DFT results

Calculations on cubic TaVRu2 (space group #225) (double counting: fixed, bands: r2scan, kelvin: 600) with r²SCAN+DMFT at 600 K with a fixed double counting, paramagnetic yield a paramagnetic DMFT band gap of 0.0 eV, a ratio of the DMFT effective mass to the band mass of 1.50, a DMFT Sommerfeld coefficient Cel/T per formula unit of 21.9 mJ/(mol K²), a maximum persistent local magnetic moment along one axis in the paramagnetic state (DMFT) of 0.90 μ_B and a maximum DMFT instantaneous local moment √⟨m_z²⟩ of 2.04 μ_B.

With PBEsol+DMFT at 600 K with a fixed double counting, paramagnetic, we obtain for tetragonal Cr4Co4Ga3 (space group #139) (double counting: fixed, kelvin: 600) a paramagnetic DMFT band gap of 0.0 eV, a ratio of the DMFT effective mass to the band mass of 1.80, a DMFT Sommerfeld coefficient Cel/T per formula unit of 69.5 mJ/(mol K²), a long-time μ_loc (DMFT) of 0.90 μ_B and a DMFT instantaneous local magnetic moment of 2.23 μ_B.

With r²SCAN+DMFT at 600 K with a fixed double counting, paramagnetic, we obtain for tetragonal NbFe4Si2 (space group #136) (double counting: fixed, bands: r2scan, kelvin: 600) a paramagnetic DMFT band gap of 0.0 eV, a maximum persistent local magnetic moment along one axis in the paramagnetic state (DMFT) of 0.80 μ_B and a maximum DMFT instantaneous local moment √⟨m_z²⟩ of 1.88 μ_B.

Calculations on tetragonal YCo4Si2 (space group #136) (double counting: fixed, bands: r2scan, kelvin: 600) with r²SCAN+DMFT at 600 K with a fixed double counting, paramagnetic yield a paramagnetic DMFT band gap of 0.0 eV, a ratio of the DMFT effective mass to the band mass of 1.40, a DMFT Sommerfeld coefficient Cel/T per formula unit of 19.6 mJ/(mol K²), a maximum persistent local magnetic moment along one axis in the paramagnetic state (DMFT) of 0.20 μ_B and a maximum DMFT instantaneous local moment √⟨m_z²⟩ of 1.42 μ_B.

With PBEsol+DMFT at 600 K with a fixed double counting, paramagnetic, we obtain for tetragonal Mn2ZnC (space group #129) a paramagnetic DMFT band gap of 0.0 eV, a DMFT instantaneous local magnetic moment of 3.2 μ_B and a long-time μ_loc (DMFT) of 2.88 μ_B.

Calculations on Fe2NbSn (space group Fm-3m) (double counting: fixed, bands: pbesol, kelvin: 600) with PBEsol+DMFT at 600 K with a fixed double counting, paramagnetic yield a paramagnetic DMFT band gap of 0.0 eV, a ratio of the DMFT effective mass to the band mass of 2.60, a DMFT Sommerfeld coefficient Cel/T per formula unit of 36.1 mJ/(mol K²), a maximum persistent local magnetic moment along one axis in the paramagnetic state (DMFT) of 0.80 μ_B and a maximum DMFT instantaneous local moment √⟨m_z²⟩ of 1.85 μ_B.

Calculations on trigonal Ti3Nb5S12 (space group #150) (double counting: fixed, bands: pbesol, kelvin: 600) with PBEsol+DMFT at 600 K with a fixed double counting, paramagnetic yield a paramagnetic DMFT band gap of 0.0 eV, a ratio of the DMFT effective mass to the band mass of 2.41, a DMFT Sommerfeld coefficient Cel/T per formula unit of 136.1 mJ/(mol K²), a maximum persistent local magnetic moment along one axis in the paramagnetic state (DMFT) of 0.79 μ_B and a maximum DMFT instantaneous local moment √⟨m_z²⟩ of 1.67 μ_B.

Calculations on ZrCoRh2 (space group I4/mmm) (double counting: fixed, bands: r2scan, kelvin: 600) with r²SCAN+DMFT at 600 K with a fixed double counting, paramagnetic yield a paramagnetic DMFT band gap of 0.0 eV.

Calculations on rhombohedral HfTiMn3Si (space group #160) (double counting: fixed, bands: pbesol, kelvin: 600) with PBEsol+DMFT at 600 K with a fixed double counting, paramagnetic yield a paramagnetic DMFT band gap of 0.0 eV, a ratio of the DMFT effective mass to the band mass of 2.02, a DMFT Sommerfeld coefficient Cel/T per formula unit of 32.2 mJ/(mol K²), a maximum persistent local magnetic moment along one axis in the paramagnetic state (DMFT) of 0.96 μ_B and a maximum DMFT instantaneous local moment √⟨m_z²⟩ of 2.25 μ_B.

With PBEsol+DMFT at 600 K with a fixed double counting, paramagnetic, we obtain for orthorhombic Pd2Te (space group #62) a paramagnetic DMFT band gap of 0.0 eV, a ratio of the DMFT effective mass to the band mass of 1.00, a DMFT Sommerfeld coefficient Cel/T per formula unit of 3.9 mJ/(mol K²), a maximum DMFT instantaneous local moment √⟨m_z²⟩ of 0.70 μ_B and a maximum persistent local magnetic moment along one axis in the paramagnetic state (DMFT) of 0.00 μ_B.

With PBEsol+DMFT at 600 K with a fixed double counting, paramagnetic, we obtain for V2Sn (space group I4/mmm) a paramagnetic DMFT band gap of 0.0 eV, a ratio of the DMFT effective mass to the band mass of 1.40, a DMFT Sommerfeld coefficient Cel/T per formula unit of 6.9 mJ/(mol K²), a maximum DMFT instantaneous local moment √⟨m_z²⟩ of 1.97 μ_B and a maximum persistent local magnetic moment along one axis in the paramagnetic state (DMFT) of 0.30 μ_B.

With PBEsol+DMFT at 600 K with a fixed double counting, paramagnetic, we obtain for CoNiPd4Si3 (space group Amm2) (double counting: fixed, bands: pbesol, kelvin: 600) a paramagnetic DMFT band gap of 0.0 eV, a ratio of the DMFT effective mass to the band mass of 1.55, a DMFT Sommerfeld coefficient Cel/T per formula unit of 19.9 mJ/(mol K²), a maximum persistent local magnetic moment along one axis in the paramagnetic state (DMFT) of 0.56 μ_B and a maximum DMFT instantaneous local moment √⟨m_z²⟩ of 1.47 μ_B.